Calculated properties

* Pd7Cu in Fmmm: DFT-r2SCAN lowest optical phonon frequency at Γ (imaginary shown as negative) 87.59 cm-1
* LaSO in #64, -2.4% isotropic strain within the (010) plane: DFT-r2SCAN (remark: doubtful) harmonic mean of the directional hole effective masses 1.012 m_0
* Cu2HgGeTe4 in #40: DFT-HSE06 density of states within about 0.4 eV of the Fermi energy 0.250 states/eV per atom
* As2S3 in #2, +1% isotropic strain within the (001) plane: PBE0 computed smallest direct gap 3.809 eV; vs expt.: unstrained As2S3 (phase not stated): smallest direct gap = 2.9 eV (single crystal, optical absorption and reflectivity)
* PuNi3 in #221: DFT-PBEsol density ρ 12.93 g cm⁻³, average nearest-neighbor distance 2.672 Å, unit-cell edge length a 3.779 Å, average Ni-site bond length (12 nearest neighbors) 2.672 Å; vs expt.: PuNi3 (PuNi3 type, rhombohedral, R-3m): density = 11.8 g/cm³ (X-ray)
* anti-CdI2-type Ti2O in P-3m1, -3% uniaxial strain along [1-100], other dimensions held: DFT-r2SCAN average nearest-neighbor distance 2.103 Å, distance from oxygen to the closest atom in its first coordination shell 2.103 Å, longest center-to-vertex distance in the O coordination polyhedron 2.143 Å
* NiAg8In5 in #38, -0.5% isotropic strain within the (001) plane: DFT-r2SCAN volume per atom 18.5 Å³/atom
* TeSe in #1: PET-OMAD-S (machine-learned potential) Hill-averaged shear modulus G_H 22.61 GPa, Young's modulus (Voigt–Reuss–Hill average) 54.53 GPa, Hill-averaged Poisson ratio 0.206, polycrystalline longitudinal elastic wave velocity v_l 3.127 km s⁻¹, polycrystalline shear wave velocity 1.904 km s⁻¹, Debye characteristic temperature from elastic data 207.5 K